Calculated properties

Crystal & Symmetry & Method & Result \\
\hline
ordered Rb0.5K0.5CdP & P-3m1 & r2SCAN+rVV10 & rms displacement at 298 K (Rb, c) 0.129 Å; rms displacement at 298 K (Rb, perpendicular to c) 0.145 Å; rms displacement at 298 K (K, c) 0.129 Å; rms displacement at 298 K (K, perpendicular to c) 0.142 Å; rms displacement at 298 K (Cd, c) 0.125 Å; rms displacement at 298 K (Cd, perpendicular to c) 0.106 Å \\
monoclinic technetium dioxide & - & r2SCAN & rms displacement at 298 K (Tc, a) 0.051 Å; rms displacement at 298 K (Tc, b) 0.049 Å; rms displacement at 298 K (Tc, c) 0.050 Å; rms displacement at 298 K (O, a) 0.070 Å; rms displacement at 298 K (O, b) 0.072 Å; rms displacement at 298 K (O, c) 0.071 Å \\